Calculated properties

Crystal & Space group & Theory & Result \\
\hline
TaNbRu4Co2 & P4/mmm & DFT (r2SCAN) & lattice constant a 3.795 Å; lattice constant c 7.564 Å \\
Mg4Ag6InHg & P2/m & DFT (r2SCAN) & lattice constant a 5.786 Å; lattice constant b 4.670 Å; lattice constant c 8.162 Å; density 7.979 g/cm³; mean distance to the nearest neighbour 2.838 Å; β of the conventional cell 90.73 ° \\